Simulation summary

Al1 Cu1 Ni1 Zn1 (No. 99) by HSE => computed band gap 0.00 eV
Cu1 Ti1 Zr1, (110) surface slab, approximately 9 Å thick, with Li on the outermost Cu sites by r²SCAN => computed band gap 0.00 eV
wurtzite Si$_{0.5}$Ge$_{0.5}$ (No. 186) by HSEsol => computed band gap 0.91 eV [experiment: Si0.5Ge0.5 (alloy, amorphous): optical gap 1.43 eV (film, hydrogenated a-Si,Ge:H, about 50 at.% Ge, magnetron sputtered, Tauc plot)]
Al3 Ni1 Pt1 Ru1 (No. 99) by HSE => computed band gap 0.00 eV
B20 osmium monosilicide by TM => computed band gap 0.54 eV [experiment: band gap 0.34 eV (cubic FeSi type, 300 K)]
As2 Ba1 P1 (001) (No. 12), slab thickness = 13.5 Å by HSEsol => computed band gap 0.95 eV
NaMnCl3 (R-3), (10-11) surface, 16.2 Å film by HSE => computed band gap 4.88 eV
Ca5Au4Ge (P4/mmm) by HSE => computed band gap 0.00 eV
Ag1 Cl3 Mg1 (No. 162) by GGA-PBEsol => computed band gap 3.11 eV
Rh1 Ta5 (010) (No. 65), slab thickness = 13.6 Å by GGA-PBEsol => computed band gap 0.00 eV
Hf2 Ni2 Sn1 (100) (No. 136), slab thickness = 3.5 Å by HSE => computed band gap 0.00 eV
Al1 Ga1 In2 Se6 (No. 15) by HSE => computed band gap 1.47 eV
Cs1 N4 Rb1 V2 (No. 216) by DD-r2SCANH => computed band gap 1.04 eV
ordered In$_{0.2}$Ga$_{0.8}$P (100) (No. 119), slab thickness = 5.9 Å by HSE => computed band gap 0.95 eV
SrMnF6 (R-3m) by RS-DDH => computed band gap 6.78 eV
V1 W1, (100) surface slab, approximately 8 Å thick, with Zr on the outermost V sites by r²SCAN => computed band gap 0.00 eV